{"formula": "CeLi₂N₂", "sg": "P-3m1", "case": "(10-11) surface, 8.0 Å film", "xc": "r²SCAN", "electron affinity [eV]": 1.8}
{"formula": "AsCuSe₂", "case": "(100)-oriented film, about 8 Å thick (on the ordered crystal's own axes), with P for the outermost As", "xc": "r²SCAN", "electron affinity [eV]": 4.7}